DFT results

Q: What does PET-OMat-S (machine-learned potential) give for a neutral Ge monovacancy in Ga₂GeSr₂ in C2/m, No. 12 (30-atom simulation cell, with respect to the elemental phases)?
A: The E_f is 1.74 eV.

Q: What does HSE06 give for Rb2KNb3O9 in P3m1?
A: The mass per unit volume is 5.210 g/cm³, the avg. NN distance r_NN is 2.049 Å, the a-axis lattice constant is 5.738 Å, the unit-cell parameter c is 7.071 Å, the average nearest-neighbor distance around K (CN = 12) is 2.871 Å and the average nearest-neighbor distance around Rb (CN = 12) is 2.881 Å.

Q: What does HSE06 give for the (010) surface of La₃O₆Sc in Amm2, No. 38 (18.7 Å thick film)?
A: The surface energy γ is 1.44 J m-2.

Q: What does HSE06 give for the (110) surface of Pd₃RhSc₄ in P4/mmm, No. 123 (9.1 Å thick film) (remark: doubtful: it includes the strain energy of another functional's geometry)?
A: The surface energy γ is 1.28 J m-2.

Q: What does MACE-MPA-0 (machine-learned potential) give for GeO₈SiSnZr in P1, No. 1?
A: The Voigt–Reuss–Hill shear modulus is 11.57 GPa, the Young's modulus (Voigt–Reuss–Hill average) is 26.95 GPa, the ω_max(Γ) of the simulation cell is 974.7 cm⁻¹, the Poisson's ratio (Hill) is 0.165, the longitudinal sound speed in the polycrystalline material is 3.126 km s⁻¹ and the aggregate shear-wave velocity V_S is 1.980 km s⁻¹.

Task: estimate the WC result for Ga₃InK₄S₈ in P1, No. 1 (remark: doubtful: it includes the strain energy of another functional's geometry).
Answer: formation energy from the elements -1.06 eV atom⁻¹

Q: What does TM give for the (110) surface of CaPdY₂ in P4/mmm, No. 123 (10.0 Å thick film)?
A: The workfunction is 3.04 eV.

Task: estimate the M06-2X result for a Pd substitutional on S (site 8 of 8) in AsS₂ in P2₁, No. 4 (1 out of 16).
Answer: calculated largest spacing between adjacent energy levels near the Fermi level 3.775 eV and calculated HOMO-LUMO energy gap ΔE_HL 3.775 eV

Task: estimate the HSE06 result for a freestanding sheet of Mo₅Se₈Te₂.
Answer: E_vac − E_VBM 5.52 eV

Q: What does MACE-MPA-0 (machine-learned potential) give for HfTiSiGe in P21/m?
A: The formation energy from the elements is -0.71 eV atom⁻¹.

Task: estimate the LDA result for Br substituting for Se (site 1 of 2) in Y8Ge3TeSe4 in R-3m (1 in 8).
Answer: density of states within about 0.4 eV of the Fermi energy 0.300 states/eV per atom

Q: What does OFR2 give for As₄Be₂GeSi in I4̄, No. 82?
A: The harmonic mean of the directional hole effective masses is 0.215 m_0.

Q: What does TM give for a freestanding sheet of NbS₄Se₂Sn₂ in C2/m, No. 12 (1-layer)?
A: The density of states within about 0.2 eV of the Fermi energy is 0.240 states/eV per atom.

Q: What does HSE06 give for a neutral Te antisite on the Zn site in CdS₃TeZn₃ in R3m, No. 160 (cell size N_atoms = 32)?
A: The average nearest-neighbor outward relaxation at the defect site is 0.263 Å and the max. displacement of host atoms is 0.390 Å.

Q: What does LDA give for AsMo₂P₂ in Cm, No. 8?
A: The density of states within about 0.4 eV of the Fermi energy is 0.253 states/eV per atom.

Q: What does LDA give for the (100) surface of MgSO₄ (magnesium sulphate) in I4₁/amd, No. 141 (9.9 Å thick film)?
A: The electron affinity is 2.58 eV.

Q: What does HSE06 give for RbKMgSnTe4 in I222?
A: The atomic volume is 36.2 Å3/atom.

Q: What does r2SCAN+D3(BJ) give for a neutral Se monovacancy (6-fold site) in Sb₄Se₃ in R3̄m, No. 166 (cell size N_atoms = 28)?
A: The average nearest-neighbor outward relaxation at the defect site is -0.111 Å and the max. displacement of host atoms is 0.471 Å.

Task: estimate the PBEsol+DMFT result for the (100) surface of La3Co2Si2N3 in I4/mmm (3.8 Å film).
Answer: largest persistent d-electron local moment in the paramagnet 0.097 Bohr magnetons and maximum instantaneous local moment of a d shell 1.220 Bohr magnetons

Q: What does SOGGA give for the (010) surface of As₃GaIn₄Sb₂ in Cm, No. 8 (4.4 Å thick film)?
A: The E_vac − E_VBM is 4.95 eV.

Task: estimate the PBEsol result for a Cu substitutional on Mg in MgRhY₂ in P4/mmm, No. 123 (1 out of 8).
Answer: density of states within about 0.4 eV of the Fermi energy 0.773 states/eV per atom

Task: estimate the LDA result for the (100) surface of AlIn₄Sb₅ in I4̄m2, No. 119 (6.9 Å thick film).
Answer: electron affinity 4.65 eV

Q: What does PBEsol give for CoFe₁₀Pd in C2/m, No. 12?
A: The Poisson's ratio (Hill) is 0.295, the longitudinal sound speed in the polycrystalline material is 5.947 km s⁻¹, the aggregate shear-wave velocity V_S is 3.209 km s⁻¹ and the elastic Debye temperature θ_D is 472.6 K.

Q: What does LDA give for Co₃Sn₄ in R3̄m, No. 166 (remark: doubtful: it includes the strain energy of another functional's geometry)?
A: The formation energy from the elements is -0.11 eV atom⁻¹.